crystal	case	method	remark	result
the reaction Al(N(CH3)2)I* → Al(N(CH3)2)* + I* on Al-terminated Al3Ti(110)	-	optB88-vdW//rev-vdW-DF2	the same calculation in rev-vdW-DF2 missed its lab check	transition-state energy relative to the adsorbed reactant 1.01 eV
AlH(CH$_{3}$)(ads) → AlH(ads) + CH$_{3}$(ads) on mixed-terminated (Al/Co) CoAl(110)	-	rev-vdW-DF2	this method missed its lab check	transition-state energy relative to the adsorbed reactant 1.64 eV
the reaction SiClI3* → SiClI2* + I* on Si-terminated MnP-type RhSi(011) (axes b < a < c)	-	r²SCAN+rVV10//rev-vdW-DF2	the same calculation in rev-vdW-DF2 missed its lab check; a reactant or product has no intact minimum; further bonds break past the saddle	transition-state energy relative to the adsorbed reactant 0.05 eV; saddle-point energy with respect to the gaseous reactant -0.91 eV
the reaction HI* → H* + I* on Ni-terminated δ-Ni2Si(100) (axes b < a < c)	-	optB88-vdW//rev-vdW-DF2	the same calculation in rev-vdW-DF2 missed its lab check; the saddle is mainly another motion than the bond's breaking	transition-state energy relative to the adsorbed reactant 0.04 eV; saddle-point energy with respect to the gaseous reactant -0.73 eV
the reaction CH3CH2C* → CH3CHC* + H* on Sc/Si-terminated ScSi(010) (axes c < a < b)	-	optB88-vdW//rev-vdW-DF2	the same calculation in rev-vdW-DF2 missed its lab check; the program warned about an electronic state	transition-state energy relative to the adsorbed reactant 0.67 eV
decomposition of SiI$_{2}$OCH(CH$_{3}$)$_{2}$* into CH$_{3}$CH(CH$_{3}$)O* + SiI$_{2}$* on the Si-terminated (021) facet of TiSi$_{2}$ in the C49 structure (cell axes a < c < b)	-	RPBE//rev-vdW-DF2	-	transition-state energy relative to the adsorbed reactant 0.57 eV
decomposition of chemisorbed or physisorbed CH$_{2}$CH to surface-bound CH$_{2}$C and H on Ni/Si-terminated NiSi(111)	-	optB88-vdW//rev-vdW-DF2	the same calculation in rev-vdW-DF2 missed its lab check	transition-state energy relative to the adsorbed reactant 2.06 eV
SiI$_{2}$* → SiI* + I* step on the Si-terminated IrSi(011) slab (axes b < a < c)	-	optB88-vdW//rev-vdW-DF2	the same calculation in rev-vdW-DF2 missed its lab check	transition-state energy relative to the adsorbed reactant 0.30 eV; saddle-point energy with respect to the gaseous reactant -2.97 eV
reaction Co(CH3C(O)CHC(CH2)O)(acac)* → Co(acac)* + CH3C(O)CHC(CH2)O* on Si-terminated CoSi2(111)	acac: acetylacetonate	r²SCAN+rVV10//rev-vdW-DF2	the same calculation in rev-vdW-DF2 missed its lab check; the barrier may be too low, as DFT didn't follow the whole path; the barrier may be far too high, as the path may not begin at the reactant's lowest pose	transition-state energy relative to the adsorbed reactant 0.13 eV
CHNH(a) → CNH(a) + H(a) on the Ru(10$\bar{1}$5) facet	-	RPBE//rev-vdW-DF2	-	transition-state energy relative to the adsorbed reactant 0.14 eV
reaction MoO(acac)2(OH)* → MoO(acac)2* + OH* on Mo(321)	acac: acetylacetonate	r²SCAN+rVV10//rev-vdW-DF2	the same calculation in rev-vdW-DF2 missed its lab check	transition-state energy relative to the adsorbed reactant 0.37 eV
F loss from SiClF* to give SiCl* and F* on the Si-terminated (10$\bar{1}$1) facet of hexagonal-phase MoSi$_{2}$	-	RPBE//rev-vdW-DF2	-	transition-state energy relative to the adsorbed reactant 0.39 eV
dissociation of adsorbed NH$_{3}$ into adsorbed NH$_{2}$ and H on Ir(111) at an EtCp precoverage of 1.2 nm⁻²	1.61 nm² cell	rev-vdW-DF2	this method missed its lab check on clean surfaces' barriers	transition-state energy relative to the adsorbed reactant 1.20 eV; E$_{a}$,rev (from separately adsorbed products) 0.80 eV
BO* → B* + O* on Al/Ni-terminated NiAl(110)	-	RPBE//rev-vdW-DF2	the barrier may be too low, as DFT didn't follow the whole path	transition-state energy relative to the adsorbed reactant 1.64 eV
reaction Ni(CH2CHCH)(Cp)* → Ni(Cp)* + CH2CHCH* on Ni(111)	-	RPBE//rev-vdW-DF2	-	transition-state energy relative to the adsorbed reactant 0.19 eV
SiH$_{2}$* → SiH* + H* on Si-precovered Co/Si-terminated CoSi(100) (12.8 Si/nm²)	1.17 nm² cell	RPBE//rev-vdW-DF2	the surface itself rearranges	transition-state energy relative to the adsorbed reactant 0.86 eV; transition-state energy relative to that on the clean surface, both referenced to the gas phase 1.08 eV